DFT results

[r2SCAN+rVV10] OH on CH3-passivated amorphous SiO2 with 4.1 Si-bound CH3 groups per square nanometre, coverage 0.69 per nm², reacted: its O on 1 Si, CH3 came loose from the slab, and in the surface 1 Si-C bond opened (remark: not checked against measurements; one small patch, and a learned potential made the glass; other products may be lower): reactive adsorption energy from the gas (negative if exothermic) = -2.52 eV
[HSE06-D3//r2SCAN+rVV10] Ta(NtBu)(NEt2)3 adsorbed on amorphous Al2O3 with 7.2 OH per nm², coverage 0.45 per nm², reacted: TaC16H41N4 (with H2 from the surface, on O) (remark: not checked against measurements; one small patch, and a learned potential made the glass; the surface is metastable, as it has a lower form; other products may be lower): reactive adsorption energy from the gas (negative if exothermic) = -2.16 eV
[ωB97M-V//r2SCAN+rVV10] B2H6 precursor or reactant on a fluorinated hexagonal wurtzite ZnO(10-10) surface with 11.9 fluorine atoms per nm², coverage 0.75 per nm², reacted: 1 of its B on 1 O, 1 of its H on 1 Zn, rearranged, and in the adsorbate 1 B-H bond opened, and in the surface 1 Zn-O bond opened and 1 Zn-O bond formed (remark: not checked against measurements; the surface is metastable, as it has a lower form; other products may be lower): reactive adsorption energy from the gas (negative if exothermic) = -0.40 eV
[ωB97M-V//r2SCAN+rVV10] GeH4 adsorbed on bare β-Ga2O3(010), coverage 0.73 per nm², reacted: split into GeH3 (on O) and H (on Ga), 1 Ge-H bond opened (remark: not checked against measurements; the surface is metastable, as it has a lower form; other products may be lower): reactive adsorption energy from the gas (negative if exothermic) = -1.83 eV
[ωB97M-V//r2SCAN+rVV10] O* on GaAs(110) (1 OH per top-layer Ga, 1 H per top-layer As), coverage 0.74 per nm², reacted: OH (with H from the surface, on As) (remark: not checked against measurements; the surface is metastable, as it has a lower form; other products may be lower): reactive adsorption energy from the gas (negative if exothermic) = -5.06 eV
[r2SCAN+rVV10] acetone adsorbed on hydroxylated anatase TiO2(001), with 4.7 terminal OH per nm², coverage 0.78 per nm², reacted: C3H7O2 (with OH from the surface, on Ti) (remark: not checked against measurements; the real surface's reconstruction is left out; other products may be lower): reactive adsorption energy from the gas (negative if exothermic) = -0.96 eV
[HSE06-D3//r2SCAN+rVV10] GaN(0001) with NH2 on three of every four top Ga atoms and NH3 on the fourth, with adsorbed HCl, coverage 0.95 per nm², reacted: split into Cl (unbound) and H (on N), 1 Cl-H bond opened (remark: not checked against measurements; the slab has an unscreened polarization field; other products may be lower): reactive adsorption energy from the gas (negative if exothermic) = -1.24 eV
[HSE06-D3//r2SCAN+rVV10] Ta(NMe2)5 adsorbed on β-Si3N4(0001) with 6.0 OH and 6.0 NH per nm², coverage 0.67 per nm², reacted: TaC10H31N5 (with H from the surface, unbound) (remark: not checked against measurements; the surface is metastable, as it has a lower form; other products may be lower): reactive adsorption energy from the gas (negative if exothermic) = -1.43 eV
[RPBE-D3//r2SCAN+rVV10] SiH3(NMe2) adsorbed on fluorinated monoclinic HfO2(001), with 7.6 bridging F per nm², coverage 0.95 per nm², reacted: split into SiC2H8N (on Hf and O) and H (on Hf), 1 Si-H bond opened (remark: not checked against measurements; one of several forms of this termination; the surface is metastable, as it has a lower form; other products may be lower): reactive adsorption energy from the gas (negative if exothermic) = -0.82 eV
[HSE06-D3//r2SCAN+rVV10] SiF2 adsorbed on Si(100)-(2×1), with one OH and one H on each dimer, and every OH on the same side of the row, coverage 0.85 per nm², reacted: SiOHF2 (with OH from the surface, on Si) (remark: not checked against measurements; other products may be lower): reactive adsorption energy from the gas (negative if exothermic) = -2.66 eV
[HSE06-D3//r2SCAN+rVV10] SiCl4 adsorbed on bare diamond(100), with symmetric dimers (2×1), coverage 0.99 per nm², reacted: split into SiCl3 (on C) and Cl (on C), 1 Si-Cl bond opened (remark: the same calculation in r2SCAN+rVV10 missed its lab check; other products may be lower): reactive adsorption energy from the gas (negative if exothermic) = -2.19 eV
[rev-vdW-DF2//r2SCAN+rVV10] WCl5/monoclinic ZrO2(-111) adsorption system, bare surface, coverage 0.75 per nm², reacted: split into WCl4 (on O and Zr) and Cl (on Zr), 1 W-Cl bond opened (remark: not checked against measurements; other products may be lower): reactive adsorption energy from the gas (negative if exothermic) = -3.36 eV
[HSE06-D3//r2SCAN+rVV10] AlMe2(OiPr) adsorbed on bare Si0.5Ge0.5(100), with buckled dimers (p(2×2)), coverage 0.82 per nm², reacted: split into AlC4H10O (on Ge and Si) and CH3 (on Si), 1 Al-C bond opened (remark: the same calculation in r2SCAN+rVV10 missed its lab check; one random arrangement of the alloy; counts from the monomer, though the vapour can be largely dimers; other products may be lower): reactive adsorption energy from the gas (negative if exothermic) = -3.41 eV
[r2SCAN+rVV10] InMe3 adsorbed on bare C54-TiSi2(001), coverage 0.64 per nm², reacted: split into InC2H6 (on Si and Ti) and CH3 (on Si), 1 In-C bond opened (remark: not checked against measurements; the thin slab distorts; the surface is metastable, as it has a lower form; other products may be lower): reactive adsorption energy from the gas (negative if exothermic) = -2.43 eV
[HSE06-D3//r2SCAN+rVV10] SiH2I2 adsorbed on hydroxylated hexagonal La2O3(0001), with 10.0 OH per nm², coverage 0.83 per nm², reacted: split into SiH2I (on O) and I (on La), 1 I-Si bond opened (remark: not checked against measurements; one of several forms of this termination; the surface is metastable, as it has a lower form; other products may be lower): reactive adsorption energy from the gas (negative if exothermic) = -3.64 eV
[RPBE-D3//r2SCAN+rVV10] Hf(NMe2)4 adsorbed on hydroxylated rutile SnO2(110), with 4.7 terminal OH and 4.7 bridging OH per nm², coverage 0.78 per nm², reacted: HfC8H25N4 (with H from the surface, on O) (remark: not checked against measurements; depends on the slab's thickness; other products may be lower): reactive adsorption energy from the gas (negative if exothermic) = -2.25 eV
[ωB97M-V//r2SCAN+rVV10] GaMe3 adsorbed on Ge(100)-(2×1), with one OH and one H on each dimer, and every OH on the same side of the row, coverage 0.78 per nm², reacted: split into GaC2H7O (with OH from the surface, on O) and CH3 (on Ge), 1 Ga-C bond opened (remark: not checked against measurements; other products may be lower): reactive adsorption energy from the gas (negative if exothermic) = -1.78 eV
[rev-vdW-DF2] SiH2(NHtBu)2 adsorbed on bare Ru(0001), coverage 0.63 per nm², reacted: split into SiC8H21N2 (on Ru) and H (on Ru), 1 Si-H bond opened (remark: the same calculation in r2SCAN+rVV10 missed its lab check; other products may be lower): reactive adsorption energy from the gas (negative if exothermic) = -3.83 eV
[RPBE-D3//r2SCAN+rVV10] WF6 on the bare AlN(10-10) surface, coverage 1.08 per nm², reacted: split into WF4 (on Al and N) and 2 × F (on Al), 2 W-F bonds opened (remark: not checked against measurements; other products may be lower): reactive adsorption energy from the gas (negative if exothermic) = -6.15 eV
[r2SCAN+rVV10 in VASP] SiH4 adsorption complex on clean Ir(111), coverage 0.98 per nm², reacted: split into SiH (on Ir) and 3 × H (on Ir), 3 Si-H bonds opened (remark: this method missed its lab check): reactive adsorption energy from the gas (negative if exothermic) = -3.63 eV
[r2SCAN+rVV10] HBr adsorbed on bare β-Mo2N(001), coverage 0.69 per nm², reacted: split into Br (on Mo) and H (on Mo), 1 Br-H bond opened (remark: this method missed its lab check; the surface is metastable, as it has a lower form; other products may be lower): reactive adsorption energy from the gas (negative if exothermic) = -3.00 eV
[vdW-DF2] HCl on the Ti-ended clean TiN(111) slab, coverage 1.08 per nm², reacted: split into Cl (on Ti) and H (on Ti), 1 Cl-H bond opened (remark: the same calculation in r2SCAN+rVV10 missed its lab check; other products may be lower): reactive adsorption energy from the gas (negative if exothermic) = -4.28 eV
[vdW-DF2] Sn(NMe2)4 adsorbed on bare Mo(110), coverage 0.89 per nm², reacted: split into SnC4H12N2 (on Mo) and 2 × C2H6N (on Mo), 2 Sn-N bonds opened (remark: the same calculation in r2SCAN+rVV10 missed its lab check; other products may be lower): reactive adsorption energy from the gas (negative if exothermic) = -4.60 eV
[RPBE] MeSH adsorbed on bare θ-TaN(0001), ending in Ta, coverage 1.12 per nm², reacted: split into CH3S (on Ta) and H (on Ta), 1 S-H bond opened (remark: the same calculation in r2SCAN+rVV10 missed its lab check; the surface is metastable, as it has a lower form; other products may be lower): reactive adsorption energy from the gas (negative if exothermic) = -3.56 eV
[rev-vdW-DF2] COS adsorption complex on clean Co(0001), coverage 1.19 per nm², reacted: split into CO (on Co) and S (on Co), 1 S-C bond opened (remark: the same calculation in r2SCAN+rVV10 missed its lab check; other products may be lower): reactive adsorption energy from the gas (negative if exothermic) = -3.24 eV
[vdW-DF2] HCl adsorption complex on clean Pd(111), coverage 0.95 per nm², reacted: split into Cl (on Pd) and H (on Pd), 1 Cl-H bond opened (remark: the same calculation in r2SCAN+rVV10 missed its lab check): reactive adsorption energy from the gas (negative if exothermic) = -1.00 eV
[RPBE-D3//r2SCAN+rVV10] SiCl4 on the bare InAs(110) surface, coverage 0.64 per nm², reacted: split into SiCl3 (on As) and Cl (on In), 1 Si-Cl bond opened (remark: the same calculation in r2SCAN+rVV10 missed its lab check; other products may be lower): reactive adsorption energy from the gas (negative if exothermic) = -1.15 eV
[rev-vdW-DF2//r2SCAN+rVV10] CO on hydroxylated bixbyite In2O3(111) with 3.4 bridging OH per nm², coverage 0.56 per nm², reacted: CHO2 (with OH from the surface, on In) (remark: not checked against measurements; other products may be lower): reactive adsorption energy from the gas (negative if exothermic) = -0.45 eV
[vdW-DF2] HF on the bare RuAl(110) surface, coverage 1.00 per nm², reacted: split into F (on Al and Ru) and H (on Ru), 1 F-H bond opened (remark: the same calculation in r2SCAN+rVV10 missed its lab check; other products may be lower): reactive adsorption energy from the gas (negative if exothermic) = -1.53 eV